Simulation summary

## AgCuHgSiSe4 (space group I-4)
WC results
theoretical bandgap: 0.00 eV

## C4H5N3O5 (space group P-1)
HSE06+D3(BJ) results
theoretical bandgap: 3.51 eV

## Cu2ZnSiSSe3 (space group P1)
r2SCAN results
average volume per atom: 20.3 Å^3/atom

## Zr2Pt2Te3Se5 (space group Pm), -0.8% axial strain in the [010] direction
HSE06 results
theoretical bandgap: 0.00 eV

## InGa7Te3Se5 (space group P3m1), -1.5% (0001) biaxial strain
GW (G0W0@r2SCAN) results
theoretical bandgap: 1.11 eV

## Ag2ScAsSe4 (space group Imma)
r2SCAN results
formation energy per atom: -0.66 eV per atom

## Cr4SbP7 (space group P1), at 20 GPa
r2SCAN results
largest Sb–ligand distance in the first coordination shell: 2.616 Å
change in cell volume: -9.517 %

## Pb4PSbBr2 (space group P2/m)
PET-OMat-S (machine-learned potential) results
remark: without LO-TO splitting
ω_max(Γ): 189 cm^-1

## Ti3Pt3GeSi2 (space group Imm2)
PBEsol results
formation energy per atom: -0.96 eV per atom

## Na3Ag3Sb2 (sodium silver antimonide) (space group R-3m)
HSE06 results
theoretical min. direct gap: 1.127 eV
median optical transition energy E_med: 2.816 eV

## Au4Sn3Sb (gold tin antimonide) (space group I4/mmm)
PET-OMat-S (machine-learned potential) results
formation energy per atom: -0.11 eV per atom

## VSnS3Se (space group Pm), same cell size and shape as TaSnS3Se
PBEsol+DMFT results
largest local d moment surviving at long times in the paramagnet: 0.871 μ_B
largest instantaneous d-shell moment m_inst: 1.924 μ_B
quasi-particle mass in units of the bare band mass: 1.761

## Mo3Au5 (space group Cmmm)
PET-OMat-S (machine-learned potential) results
K_0: 163 GPa

## Co-Li-Zn-Ga compound Co6LiZnGa4 (space group I4/mmm), +1% (100) biaxial strain
LDA results
density of states within about 0.4 eV of the Fermi energy: 0.947 states/eV per atom

## Na2SrSe2 (sodium strontium selenide) (space group P-3m1), -2% (11-20) biaxial strain
r2SCAN results
average volume per atom: 27.0 Å^3/atom

## In5Ga3As8 (indium gallium arsenide) (space group C2/m)
MACE-MPA-0 (machine-learned potential) results
average volume per atom: 21.7 Å^3/atom